Within DFT (r2SCAN), a Ga atom (bonded to 4 O; 2.34 Å from the defect) at interstitial H (charge +1; as a hydroxyl; nearest metals Ga at 2.3 Å, In at 2.5 Å, In at 2.8 Å, In at 3.1 Å and Zn at 3.2 Å) in amorphous InGaZnO4 quenched at 3 K/ps (remark: such values missed their lab check; a learned potential made the glass) is found to have a quadrupole coupling C_Q of ⁷¹Ga of 16.0 MHz and a field-gradient asymmetry η of 0.48.